{"compound": "gas-phase reaction SnF3Cl → SnF2Cl + F", "method": "ωB97M-V//PBE0-D3(BJ)", "enthalpy of bond dissociation at 298 K [kJ mol⁻¹]": 446.9, "Gibbs free energy of reaction at 298 K and 1 bar [kJ mol⁻¹]": 403, "Gibbs free energy of reaction at 500 K and 1 bar [kJ mol⁻¹]": 372, "Gibbs free energy of reaction at 700 K and 1 bar [kJ mol⁻¹]": 342}
{"compound": "gas-phase reaction e + TeOF → TeF + O⁺ + 2e", "method": "ωB97M-V//ωB97X-D3(BJ)", "remark": "not checked against measurements", "thermochemical threshold E_th(0 K) [eV]": 17.54}
{"compound": "monoclinic hafnium oxide", "system": "vanadium incorporated on the hafnium sublattice, defect charge of +1", "method": "r²SCAN", "nearest-neighbor V–O distance [Å]": 1.77, "radial force constant of the shortest V–O pair [eV/Å²]": 14.8, "interatomic distance r_V–O (2nd nearest O) [Å]": 1.81, "radial V–O force constant k_r (2nd closest neighbouring O atom) [eV/Å²]": 9.0, "3rd shortest V–O interatomic distance [Å]": 1.98, "V–O stretching force constant for the 3rd nearest O atom [eV/Å²]": 2.4}
{"compound": "O vacancy near the interface of a SiO2 layer on top of Si3N4", "system": "z = 0.2 Å into a-Si3N4 (z = 0 at interface 1), bonding neighbors: 2 Si", "method": "TASK", "remark": "one site in one model; the carrier is trapped on other atoms nearby; the defect moves or rebonds away from this site; the same calculation in HSE06 missed its lab check", "effective correlation energy U_eff at charge state 0 [eV]": 4.21}
{"compound": "ruthenium", "space_group": "P63/mmc", "system": "[0001]-oriented step edge on the (10-10) face, one-layer step derived from non-reconstructed vicinal (3-1-20), 6.7 Å terraces capped by a narrowly spaced plane pair, second most energetically favorable edge termination at the PBEsol level, its lowest-coordination site being Ru with 5 nearest neighbors", "method": "GGA-PBEsol", "remark": "such dipoles came out smaller than the few measured ones", "dipole moment per step-edge period μ_step (positive for a work function decrease) [D]": 0.390}
{"compound": "CHCCHCHC* dissociation into CCHCHC* and CH* on Ni(111)", "method": "RPBE//rev-vdW-DF2", "remark": "not checked against measurements", "surface reaction energy ΔE, each adsorbate in its own cell [eV]": 0.55}
{"compound": "gaseous BH2(NCO)", "system": "name: (isocyanato)borane", "method": "PBE0-D3(BJ)//ωB97X-D3(BJ)", "remark": "not checked against measurements", "ionisation energy (vertical) [eV]": 10.84, "adiabatic ionisation potential (AIP) [eV]": 10.44, "EA_ad [eV]": 0.39, "vertical detachment energy of the anion [eV]": 0.49}
{"compound": "ZrO2:Lu,Ta (6.25 and 6.25 cat%, respectively) in the monoclinic P21/c phase", "system": "zero pressure, one Zr28Lu2Ta2O64 SQS", "method": "HSE06 on r2SCAN+rVV10 geometries", "remark": "not checked against measurements", "calculated bandgap energy (counting any defect levels) [eV]": 5.1}
{"compound": "amorphous TiO2 with 4.1 OH per 100 Å² of surface", "system": "(benzene)(1,3-cyclohexadiene)ruthenium adsorbed, supercell area of 1.46 nm²", "method": "optB88-vdW//r2SCAN+rVV10", "remark": "not checked against measurements; one patch of a glass that a learned potential made", "non-dissociative adsorption energy (negative if bound) [eV]": -1.28}
{"compound": "gas-phase electron-impact dissociative ionization SnH(NH2)3 + e⁻ → NH2⁺ + SnH(NH2)2 + 2e⁻", "method": "B2GP-PLYP-D3(BJ)//ωB97X-D3(BJ)", "remark": "not checked against measurements", "thermochemical threshold E_th(0 K) [eV]": 14.20}
{"compound": "disordered RuO2 layer on Ru(0001), with 3.8 OH per nm² (a model of ruthenium's native oxide)", "system": "reaction O-H* + RuO4 → O* and (RuO4·H)*, 1.57 nm² cell", "method": "optB88-vdW//r2SCAN+rVV10", "remark": "r2SCAN+rVV10 missed its lab check on barriers; a structure isn't fully relaxed; includes a rearrangement of the surface; its electronic state is in doubt; one patch of a glass that a learned potential made; other bonds change too", "surface reaction barrier starting from the adsorbed state [eV]": 0.93}
{"compound": "alpha-quartz silica", "system": "silicon self-interstitial, charge +1, spin 1/2, about C1 symmetry, nucleus: O with 2 Si at 1.59 to 1.60 Å, 3.29 Å from the atom with the most spin", "method": "DD-PBE0 on HSE06 geometries", "remark": "the state is in doubt", "isotropic part of the ¹⁷O hyperfine tensor [MHz]": -21.7, "electron–nuclear dipolar coupling constant T for ¹⁷O (A∥ = A_iso + 2T) [MHz]": -4.30, "¹⁷O quadrupolar coupling constant C_Q [MHz]": -5.67, "local spin population from Voronoi analysis [electrons]": 0.025}
{"compound": "reaction AlH3(N(CH3)3)* → AlH3* + N(CH3)3* on Al/Ni-terminated NiAl(110) precovered with 6.4 Cl per nm²", "system": "A = 0.94 nm²", "method": "harmonic transition-state theory on optB88-vdW//rev-vdW-DF2", "remark": "the same calculation in rev-vdW-DF2 missed its lab check on clean surfaces' barriers; the search may have missed a lower arrangement of the layer; only an estimate, as no saddle converged; may be too fast, as any rise to the separated fragments isn't counted", "log10 γ (reaction probability per gas-phase collision with the surface, no blocking by the layer, 300 °C)": 0.0}
{"compound": "one Sb atom on freestanding single-layer h-BN with an isolated B monovacancy", "system": "at its final position after adsorption", "method": "r2SCAN+rVV10", "remark": "this method missed its lab check", "vertical distance from the sheet midplane [Å]": 1.44}
{"compound": "bixbyite In2O3", "space_group": "Ia-3", "system": "F on O's site next to Mg on In's site, charge +1, spin 1/2, on the In site with 6 O at a mean 2.18 Å, about C1 symmetry, nucleus: In with 6 O at 2.12 to 2.29 Å, 2.29 Å from the atom with the most spin", "method": "HSE06", "remark": "the isotropic part lacks core polarization", "indium-115 isotropic HFC constant [MHz]": -53.2, "¹¹⁵In anisotropic HF coupling A_aniso (A∥ = A_iso + 2A_aniso) [MHz]": -2.32}
{"compound": "IGZO", "space_group": "P2/m", "system": "pair made of silicon incorporated on the gallium sublattice and an oxygen monovacancy, ordered cation arrangement, O site bonded to 1 Ga and 3 In at 2.15 Å on average, net magnetization 0 μB (q = +3), 1 μB (q = +2)", "method": "r²SCAN", "remark": "one charge is never the lowest (negative U); the pair isn't bound at some charges; from an extrapolated curve; such barriers missed their lab check, and real ones can be far lower", "classical barrier to electron trapping by the defect in charge state +3, from configuration-coordinate curves [eV]": 0.10, "Marcus barrier height for electron trapping at the defect with charge +3 [eV]": 0.11, "non-radiative hole-capture barrier by Marcus theory, starting from charge state +2 [eV]": 0.31}
{"compound": "gas-phase reaction Si(nPr)Cl3 + H2O → SiCl3(OH) + C3H8", "method": "CCSD(T)//PBE0-D3(BJ)", "heat of reaction at 298 K (ΔH, negative if exothermic) [kJ mol⁻¹]": -87.5}
{"compound": "hydroxylated monoclinic ZrO2(001), with 7.5 bridging OH per nm²", "system": "reaction O-H* + HfCp(NMe2)3 → O-Hf(C5H5)(NMe2)2* + HNMe2 (first ligand exchange), 1.07 nm² cell", "method": "RPBE//r2SCAN+rVV10", "remark": "r2SCAN+rVV10 missed its lab check on barriers; crowded by its periodic images; includes a rearrangement after desorption", "overall activation energy (maximum energy increase from any state to any later state, including desorption) [eV]": 2.18}
{"compound": "clean W(110) surface", "system": "MoCl5 adsorbed on a full inhibitor layer of 1,3-dimethylimidazol-2-ylidene (bound by IMe → C5H7N2* + ½ H2; 3.4 per nm²), supercell area of 1.48 nm²", "method": "transition-state theory on rev-vdW-DF2//r2SCAN+rVV10", "remark": "not checked against measurements; with estimated vibrations", "Arrhenius activation energy for molecular desorption (400 °C) [eV]": 2.46, "log10(k_des/s⁻¹) for molecular desorption at 250 °C": -5.1, "log10(k_des/s⁻¹) for molecular desorption at 400 °C": 0.2, "log10(k_des/s⁻¹) for molecular desorption at 550 °C": 3.6}
{"compound": "the reaction CHNH2* → CNH2* + H* on Si-terminated CoSi2(111)", "method": "harmonic transition-state theory on rev-vdW-DF2", "remark": "this method missed its lab check on barriers", "log10(k_f/s⁻¹) at 200 °C": 5.2, "log10(k_f/s⁻¹) at 300 °C": 6.7, "log10(k_f/s⁻¹) at 400 °C": 7.8, "log10 of the reverse rate constant in s⁻¹ at 300 °C, per site at unit coverages": 5.6}
{"compound": "clean (100)-oriented TiN surface", "system": "surface Ti atom (bonded to 5 N, and to O of the adsorbate; level with the adsorbate-free surface's top heavy atom; one of 3 alike) beside reacted MeSO3H (split into CH3O2S (on Ti) and OH (on Ti)), θ = 0.86 nm⁻²", "method": "RPBE ΔSCF on r2SCAN+rVV10 geometries", "remark": "its lab check passed, but had no case like this; its calibration, in a metal, may not carry over; other products may be lower", "Ti 2p3/2 binding energy (referenced to the Fermi level, calibrated to one measured line) [eV]": 455.12}
{"compound": "gas-phase ion-pair formation e⁻ + SiH2(tBu) → SiH(tBu)⁺ + H⁻ + e⁻", "method": "r2SCAN-D4//ωB97X-D3(BJ)", "remark": "not checked against measurements", "thermochemical threshold E_th(0 K) [eV]": 9.91}
{"compound": "dissociation of adsorbed Ta(NH2)Cl2 to adsorbed TaCl2 and NH2 on N-terminated ε-TaN(10-11)", "method": "harmonic transition-state theory on rev-vdW-DF2", "remark": "this method missed its lab check on barriers", "log10(k_f/s⁻¹) at 200 °C": 6.2, "log10(k_f/s⁻¹) at 300 °C": 7.5, "log10(k_f/s⁻¹) at 400 °C": 8.4, "log10 of the reverse rate constant in s⁻¹ at 300 °C, per site at unit coverages": 4.5}
{"compound": "interstitial H in non-crystalline In-Ga oxide of metal ratio In:Ga = 1:5", "system": "S2 (180-atom structural model)", "method": "DD-PBE0", "remark": "a learned potential made the glass; the activation energy is too high, to judge by measurements", "percolation threshold energy for long-range hopping above the most stable site, charge state +1 [eV]": 1.35}
{"compound": "gas-phase reaction Al(MeCp)I2 → Al(MeCp)I + I", "method": "r2SCAN+rVV10//PBE0-D3(BJ)", "remark": "not checked against measurements", "ΔH_rxn at 298 K [kJ mol⁻¹]": 301.0}
{"compound": "gaseous SiH", "system": "name: silylidyne radical", "method": "PBE0-D3(BJ)//ωB97X-D3(BJ)", "remark": "not checked against measurements", "ionisation energy (vertical) [eV]": 8.07, "vertical first electron affinity [eV]": 1.33, "vertical detachment energy of the anion [eV]": 1.34}
{"compound": "otherwise clean (10-10) surface of β-Si3N4 at an adsorbed HCl coverage of 0.8 nm⁻²", "system": "reaction HCl(g) → HCl(surface, split or whole), cell area 1.32 nm²", "method": "rev-vdW-DF2//r2SCAN+rVV10", "remark": "not checked against measurements; a rebuilt layer, which a real surface needn't reach", "mean reaction energy between zero coverage and this coverage [eV]": -3.98}
{"compound": "gaseous WCp(CO)⁺", "system": "triplet, cation of: carbonyl(cyclopentadienyl)tungsten", "method": "PBE0-D3(BJ)//ωB97X-D3(BJ)", "ΔE_el(triplet → quintet) [eV]": 0.32}
{"compound": "SiO on Al-terminated gamma-TiAl(110)", "method": "detailed balance with unit sticking on r2SCAN+rVV10//rev-vdW-DF2", "remark": "the same calculation in rev-vdW-DF2 missed its lab check on binding energies; some starts fell apart, so it may be short-lived; the slab's lower magnetic state isn't used", "log10 k_des (s⁻¹) at 200 °C": -17.9, "log10 k_des (s⁻¹) at 300 °C": -11.9, "log10 k_des (s⁻¹) at 400 °C": -7.8}
{"compound": "CoAl", "space_group": "Pm-3m", "system": "free-standing 0.85 nm diameter [110] nanowire, 20 atoms per repeat, as Al10Co10", "method": "GGA-PBEsol", "remark": "not checked against measurements", "energy ΔE above the bulk crystalline phase (T = 0 K) [eV per atom]": 1.002, "excess energy normalized by the nominal surface area at 0 K [J/m^2]": 3.02}
{"compound": "B–N bond cleavage in BN* to form B* and N* on Ni-terminated δ-Ni2Si(100) (axis convention b < a < c)", "method": "harmonic transition-state theory on optB88-vdW//rev-vdW-DF2", "remark": "the same calculation in rev-vdW-DF2 missed its lab check on barriers; the saddle has no imaginary mode on a rigid slab; the surface itself rearranges", "log10(k_f/s⁻¹) at 200 °C": -6.0, "log10(k_f/s⁻¹) at 300 °C": -2.7, "log10(k_f/s⁻¹) at 400 °C": -0.4, "log10 of the reverse rate constant in s⁻¹ at 300 °C, per site at unit coverages": 7.9}
{"compound": "cyclo[CCH2CH2CHCHCH2CH2CH]_ad + O_ad → cyclo[CCH2CH2CHCHCHCH2CH]_ad + OH_ad on the (211) surface of Rh", "method": "harmonic transition-state theory on optB88-vdW//rev-vdW-DF2", "remark": "the same calculation in rev-vdW-DF2 missed its lab check on barriers; a lower path, on which other bonds change too, may exist", "log10 of the forward rate coefficient in s⁻¹ per surface site at 200 °C, for unit coverages of the reactants": -2.7, "log10 of the forward rate coefficient in s⁻¹ per surface site at 300 °C, for unit coverages of the reactants": -0.1, "log10 of the forward rate coefficient in s⁻¹ per surface site at 400 °C, for unit coverages of the reactants": 1.8, "log10 of the reverse rate constant in s⁻¹ at 300 °C, per site at unit coverages": -3.8}